Q: What does GGA-PBEsol give for Al$_2$Ga$_2$SiO$_8$ (space group C2/m) (+0.8% uniaxial strain along [100])?
A: The mean electron effective mass is 0.38 m_e.

Task: estimate the GGA-PBEsol result for Cs$_2$YAsSe (space group P$\bar{6}$m2) (+2.4% uniaxial strain along [11-20]) (remark: without LO-TO splitting).
Answer: highest zone-center phonon frequency 227 cm-1

Task: estimate the GGA-PBE result for Y2ScInN4 (space group I4/mmm) (-2% biaxial strain in the (110) plane).
Answer: lattice constant a 4.749 Å, lattice constant c 9.397 Å, density 6.172 g/cm³, mean distance to the nearest neighbour 2.300 Å, shortest distance from In to its first shell of neighbours 2.374 Å and longest distance from In to its first shell of neighbours 2.488 Å

Task: estimate the PET-MAD-S 1.6 (machine-learned potential) result for NbW$_2$Ge$_6$ (space group C222).
Answer: lowest optical phonon at the zone centre (negative if imaginary) 111.3 cm⁻¹